Computed values

- bare wurtzite ZnO(10-10), surface Zn atom (bonded to 3 O, and to O of the adsorbate; level with the adsorbate-free surface's top heavy atom; one of 2 alike) beside reacted hexafluoroacetylacetone (enol) (split into C5HF6O2 (on Zn) and H (on O)), coverage 0.75 per nm²: HSE06 ΔSCF on r2SCAN+rVV10 geometries (remark: its lab check passed, but had no case like this; its calibration, in a metal, may not carry over; other products may be lower) binding energy E$_{b}$ of the zinc 2p3/2 level with respect to the vacuum level of the surface without adsorbates (calibrated to one measured line) 1026.40 eV